Calculated properties

With DFT-r2SCAN, we obtain for tetragonal BaLa<sub>2</sub>Cu<sub>2</sub>O<sub>6</sub> (No. 139) a site magnetic moment (max.) of 0.49 μB, a saturation magnetisation μ_0M_s of 0.00 T and a magnetic energy difference ΔE = E<sub>other</sub> − E<sub>FM</sub> (lowest-energy other order) of -69 meV per magnetic atom.
Calculations on hexagonal Ac<sub>3</sub>Mg<sub>3</sub>Ni<sub>2</sub>Zn (10-11) (No. 189) (without spin polarization) with DFT-r2SCAN yield a surface energy per unit area of 0.85 J/m².